First-principles data

gaseous MoCpCl(CO)2⁺, doublet, cation of: dicarbonylchloro(cyclopentadienyl)molybdenum; ωB97X-D3(BJ); Hirshfeld spin population on the Cl atom 0.15; Hirshfeld spin population on each carbonyl ligand 0.06
gaseous MoOCl(NEt2)⁻, doublet, anion of: chloro(diethylamido)oxomolybdenum; ωB97X-D3(BJ); Hirshfeld spin population on the Cl atom 0.06; Hirshfeld spin population on the diethylamido ligand 0.06
gaseous MoOCl(NMe2)⁺, doublet, cation of: chloro(dimethylamido)oxomolybdenum; ωB97X-D3(BJ); Hirshfeld spin population on the Cl atom 0.03; Hirshfeld spin population on the dimethylamido ligand -0.06
gaseous MoOCl(NEtMe)⁺, doublet, cation of: chloro(ethylmethylamido)oxomolybdenum; ωB97X-D3(BJ); Hirshfeld spin population on the Cl atom 0.02; Hirshfeld spin population on the ethylmethylamido ligand -0.08
gaseous CF2ClBr⁺, doublet, cation of: bromochlorodifluoromethane; ωB97X-D3(BJ); Hirshfeld spin population on the Cl atom 0.32; Hirshfeld spin population on the Br atom 0.68
gaseous MoO2Cl(NMe2)⁺, doublet, cation of: chloro(dimethylamido)dioxomolybdenum; ωB97X-D3(BJ); Hirshfeld spin population on the Cl atom 0.02; Hirshfeld spin population on the dimethylamido ligand 0.93
gaseous SiOClBr⁻, doublet, anion of: bromochlorooxosilicon; ωB97X-D3(BJ); Hirshfeld spin population on the Cl atom 0.11; Hirshfeld spin population on the Br atom 0.14
gaseous MoOClI⁺, doublet, cation of: chloroiodooxomolybdenum; ωB97X-D3(BJ); Hirshfeld spin population on the Cl atom 0.06; Hirshfeld spin population on the I atom 0.04